{"compound": "alpha-cristobalite SiO2 (101) surface carrying 4.9 × 10¹⁴ single silanols/cm²", "system": "band of the Si-O stretch of OH bonded to Hf and Si (mixed with the motion of the slab's own bonds; one mode per cell) at the reacting site before the step O-HfCl3* + N2H4 → O-HfCl2(NHNH2)* + HCl (earlier: HfCl4 binds at O-H and loses Cl as HCl), 1.6 nm² cell", "method": "r²SCAN+rVV10", "remark": "not checked against measurements; less sure, as it couples to atoms that were held", "infrared intensity (per cell, field normal to the surface) [km/mol]": 40}